First-principles data

| formula | space group | system | theory | remark | result | measured |
|---|---|---|---|---|---|---|
| hexagonal Re | P6₃/mmc, #194 | (0001) face, 11.2 Å thick | PBE | - | computed bandgap 0.00 eV | bulk Re (phase not stated): band gap 0 eV (a metal, no gap) |
| bcc In | - | (1 1 0) face, 10.8 Å thick | RPBE | doubtful | density of states N(E) averaged over approximately EF ± 0.2 eV 0.487 states/eV per atom | - |
| monoclinic YNbO₄ | P2/c, #13 | (0 0 1) face, 7.9 Å thick | HSE06@PBE | - | ionization potential 8.40 eV | - |
| 3C-Ag | - | point defect Oᵢ⁰, 27-atom simulation cell | r2SCAN | doubtful | density of states N(E) averaged over approximately EF ± 0.4 eV 0.290 states/eV per atom | - |